First-principles data

Formula  Case  Method  Mean oxygen-copper bond length to the surface [Å]  Mean net Bader charge of the largest adsorbed fragment per molecule [e]  Change in the cell's dipole moment from the uninhibited surface (positive if its positive end points outward) [e Å]
Cu2O(100) model of the Cu native oxide, with 5.6 bridging OH sites per nm²  full inhibitor layer of acetylacetone (enol) (bound by Hacac + OH* → C5H7O2* + H2O), supercell area 1.43 nm², surface density 2.8 molecules per nm²  r2SCAN+rVV10  2.00  -0.74  0.92